Simulation summary

| formula | space group | method | shear elastic modulus [GPa] | E [GPa] | Poisson ratio (ν) | mass per unit volume [g/cm³] | bulk modulus of elasticity [GPa] | universal elastic anisotropy (AU) |
|---|---|---|---|---|---|---|---|---|
| K3PO3S | R3c | r2SCAN meta-GGA | 15.4 | 39.6 | 0.29 | 2.33 | 30.6 | 0.16 |